Computed values

Compound & System & Method & Remark & Core-level Cl 2p3/2 binding-energy shift (relative to Cl bonded to Nb in gaseous NbCl5, a mean over 5 such atoms) [eV] \\
\hline
surface-hydroxylated m-HfO$_{2}$(-111) (2.3 OH_t and 2.3 OH_br per nm²) & Cl atom (bonded to Nb, and to Hf of the surface; Cl-Nb 2.58 Å, Cl-surface Hf 2.81 Å) of intact adsorbed NbCl5, coverage 0.76 per nm² & PBEsol ΔSCF on r2SCAN+rVV10 geometries & not checked against measurements; a bond of the surface opens & -2.17 \\